Calculated properties

1. Ba2IrIn6 intermetallic (space group P-3m1): r²SCAN EFG tensor eigenvalue Vzz for Ir -1.48 ×10²¹ V/m², EFG asymmetry (Ir) 0.00
2. Gd2YMg3AuGa2 (space group Amm2), Mössbauer signal from 197Au nuclei: r²SCAN electric quadrupole splitting at the gold nucleus 0.49 mm/s, EFG tensor eigenvalue Vzz for Au 4.61 ×10²¹ V/m², EFG asymmetry (Au) 0.16
3. TaFeRhZn intermetallic (space group F-43m): r²SCAN + spin-orbit coupling magnetic anisotropy constant K -0.87 MJ/m³, magnetocrystalline anisotropy (MCA) -0.30 meV per magnetic atom
4. rubidium iron selenide Rb3FeSe4 (space group C2): r²SCAN+rVV10 me* 3.50 m₀
5. BaPbHgO2I2 (space group Cm): r²SCAN+rVV10 EFG tensor eigenvalue Vzz for Hg -59.6 ×10²¹ V/m², EFG asymmetry (Hg) 0.16, modulus of the mercury nuclear quadrupole coupling e²Qq/h 557 MHz, highest NQR transition frequency for Hg 280 MHz
6. CuTe2Br (space group P2_1/c): r²SCAN + spin-orbit coupling (remark: The undoped crystal's own electrons and holes change the coefficient by 10 μV/K or more up to 10¹⁸ per cm³ at 600 K and up to 10²⁰ at 900 K, and the second set's often at heavier doping and lower temperature too. Those values, of which some even have their sign reversed, hang on the gap, and on giving electrons and holes the same relaxation time. r2SCAN usually makes a gap too narrow. HSE06 gives these bands a gap of 1.25 eV) 900 K undoped thermopower along the axis of third-highest σ 74 μV/K
7. hexagonal BN, C substituting for N next to a N-site vacancy: r²SCAN (remark: C_N–v_N(0) is lower with its parts further apart; C_N–v_N(-1) is lower with its parts further apart) (0/-1) acceptor level above the valence band 3.74 eV
8. CdIn4P4Se (space group R3m): HSE06 + spin-orbit coupling intrinsic carrier concentration at 600 K 7.1e+13 per cm³
9. lithium scandium titanium selenide Li3ScTi2Se6 (space group C2/m): HSE06 calculated bandgap energy 1.35 eV
10. TaNbRuPt intermetallic (space group Pmmm): r²SCAN EFG tensor eigenvalue Vzz for Ru 1.73 ×10²¹ V/m², modulus of the ruthenium nuclear quadrupole coupling e²Qq/h 19.2 MHz, highest NQR transition frequency for Ru 5.49 MHz
11. potassium lithium iridium bromide KLiIrBr6 (space group P-31c): r²SCAN+rVV10 EFG asymmetry (Ir) 0.08, modulus of the iridium nuclear quadrupole coupling e²Qq/h 519 MHz, highest NQR transition frequency for Ir 260 MHz
12. BaCa2Si3O9 (space group P-1), antisite Ba on the Ca sublattice, 2i, frac. coords. 0.27 0.22 0.49, growth conditions minimizing the defect's E_form: r²SCAN with HSE06 band edges energy of formation for net charge 0 with the electron chemical potential at the VBM 0.36 eV
13. HfAu9 intermetallic (space group C2/m): r²SCAN EFG asymmetry (Hf) 0.49
14. Ca2HgOsO6 (space group R3): r²SCAN EFG tensor eigenvalue Vzz for Hg 56.9 ×10²¹ V/m², EFG asymmetry (Hg) 0.04, modulus of the mercury nuclear quadrupole coupling e²Qq/h 533 MHz, highest NQR transition frequency for Hg 266 MHz, EFG tensor eigenvalue Vzz for Os -21.7 ×10²¹ V/m², EFG asymmetry (Os) 0.70
15. platinum iridium oxide PtIrO4 (space group Cmmm), Mössbauer signal from 193Ir nuclei: r²SCAN electric quadrupole splitting at the iridium nucleus 2.82 mm/s, EFG tensor eigenvalue Vzz for Ir 16.7 ×10²¹ V/m², EFG asymmetry (Ir) 0.76
16. copper gold selenide CuAuSe4 (space group P2_1/m), Au-site vacancy: HSE06 (remark: further charges may be stable) (+1/-1) transition level above the valence band 0.38 eV, (+1/-1) transition level below the conduction band 0.10 eV
17. SnS/CdPSe3 bilayer: r²SCAN+rVV10 dipole-induced potential step at the interface 0.006 eV
18. BaBiSbO6 (space group P-31c), La substituting for Ba, host decomposition products as atomic reservoirs: r²SCAN with HSE06 band edges (remark: further charges may be stable) formation energy with the Fermi level at midgap 0.24 eV
19. cobalt platinum iridium oxide CoPtIrO6 (space group P-31c): r²SCAN+U modulus of the iridium nuclear quadrupole coupling e²Qq/h 174 MHz, highest NQR transition frequency for Ir 87.1 MHz
20. orthorhombic RuAs2(010)/rhombohedral BiAlO3(11-20) junction: r²SCAN+rVV10 with HSE06 band edges (remark: this method missed its lab check) band offset CBM(RuAs2) − CBM(BiAlO3) -1.08 eV
21. Hf2Fe2Ir2GaAl (space group P-4m2): r²SCAN EFG tensor eigenvalue Vzz for Ir -1.74 ×10²¹ V/m², EFG asymmetry (Ir) 0.89, modulus of the iridium nuclear quadrupole coupling e²Qq/h 34.3 MHz, highest NQR transition frequency for Ir 19.2 MHz
22. tetragonal PbTiO3(210) grown on cation-ordered rock-salt Li3NbO4(100): r²SCAN+rVV10 interfacial dipole shift 0.49 eV
23. Ca3BN3 (space group P4/mmm): HSE06 + spin-orbit coupling intrinsic σ/τ along the a axis at 600 K 2e-05 ×10¹⁸ per Ω m s, σcc/τ at zero doping and T = 600 K 1.6e-05 ×10¹⁸ per Ω m s
24. SrMg2Au2 (space group P4/mmm), 197Au Mössbauer spectrum: r²SCAN electric quadrupole splitting at the gold nucleus -1.75 mm/s, EFG tensor eigenvalue Vzz for Au -16.5 ×10²¹ V/m², EFG asymmetry (Au) 0.00
25. cesium calcium fluoride Cs4CaF5 (space group I4/m): r²SCAN calculated bandgap energy 0.55 eV
26. SrIrGa3 intermetallic (space group Cmcm), Mössbauer signal from 193Ir nuclei: r²SCAN electric quadrupole splitting at the iridium nucleus -1.57 mm/s, EFG tensor eigenvalue Vzz for Ir -9.30 ×10²¹ V/m², EFG asymmetry (Ir) 0.78
27. cadmium sulfide CdS (space group R3m): r²SCAN+rVV10 root-mean-square displacement of Cd along one axis at 298 K 0.139 Å, root-mean-square displacement of S along one axis at 298 K 0.125 Å
28. Ni2In/GaN(000-1) Schottky contact: r²SCAN energy per unit interface area 1.39 J/m²
29. LaTi0.125Y0.875O3 (space group Pnma), randomly mixed alloy: r²SCAN+U net spin magnetic moment per atom 0.00 μB per atom
30. Cr3SeI6Br (space group P3m1): r²SCAN + spin-orbit coupling magnetic anisotropy constant K 0.22 MJ/m³, magnetocrystalline anisotropy (MCA) 0.16 meV per magnetic atom, μ₀H_a 1.8 T, magnetic hardness parameter √(K/(μ₀M_s²)) 1.70, upper bound on (BH)_max 19 kJ/m³
31. sodium magnesium protactinium telluride Na2MgPaTe4 (space group P2/m): r²SCAN+rVV10 minimum magnesium–tellurium bond distance d_min 3.01 Å, minimum protactinium–tellurium bond distance d_min 3.06 Å, minimum sodium–tellurium bond distance d_min 3.18 Å
32. Bi2Ge3O9 (space group P6_3/m), Al substituting for Ge, optimal growth conditions for forming the defect: r²SCAN with HSE06 band edges formation energy with the Fermi level at midgap 0.48 eV